DFT results

| crystal | system | method | remark | ¹⁷O C_Q [MHz] | quadrupolar asymmetry parameter η_Q |
|---|---|---|---|---|---|
| low-density amorphous InGaZnO₄ (4.75 g/cm³) | O atom (bonded to 2 Ga and 1 Zn at 1.85 to 1.91 Å), defect-free, melt-quenched sample 2 | r2SCAN | such values missed their lab check; a learned potential made the glass | 5.53 | 0.47 |